Simulation summary

- gaseous SnMe3Et, name: ethyltrimethyltin: G0W0@ωB97X-D3(BJ)//ωB97X-D3(BJ) (remark: not checked against measurements) ionization energy of occupied level 2, counted from the highest, degenerate levels grouped 10.0 eV, ionization energy of occupied level 3, counted from the highest, degenerate levels grouped 12.5 eV, ionization energy of occupied level 4, counted from the highest, degenerate levels grouped 12.9 eV, ionization energy of occupied level 5, counted from the highest, degenerate levels grouped 13.7 eV, ionization energy of occupied level 6, counted from the highest, degenerate levels grouped 14.0 eV, ionization energy of occupied level 7, counted from the highest, degenerate levels grouped 14.3 eV
- a Ge dangling bond (backed by two Ge and one O) near the interface of Al2O3 on Ge(001), 0.3 Å into the Ge from interface 2, the lower (001) face of Ge against Al2O3, total charge 0, reaction: Ge-H + H2O → Ge-OH + H2: HISS (remark: one path at one site in one model; not checked against measurements) ΔE‡ (forward) 1.94 eV, reverse reaction barrier 0.96 eV, ΔE_rxn 0.99 eV
- amorphous 3:2:1 indium-gallium-zinc oxide, O atom (bonded to 2 In and 1 Ga; 3.74 Å from the defect) at an O vacancy holding one H (charge -1; as H on metal; the missing O was bonded to 3 In; nearest metals In at 1.9 Å, In at 2.0 Å, In at 2.4 Å, In at 3.0 Å and Ga at 3.5 Å): HSE06 on r2SCAN geometries (remark: such values missed their lab check; a learned potential made the glass; metals trap two of the electrons, and in HSE06 such forms are almost never as stable as charge +1; the sign means little, as η is near 1) ¹⁷O NMR quadrupolar coupling parameter C_Q 5.62 MHz
- hydroxylated α-Al2O3(0001) slab bearing 15.3 bridging OH per square nanometer of surface, band of the C-H stretch of CH bonded to two C and Ru (the lower in wavenumber of 2 such; 3 modes per cell) at the reacting site after the step Ru(chd)(CO)3 → Ru(chd)(CO)2* + CO (chd = 1,3-cyclohexadiene), cell area 1.4 nm²: rev-vdW-DF2 (remark: not checked against measurements; the product may have lower forms) IR intensity per cell from the dynamic dipole normal to the surface 9.1 km/mol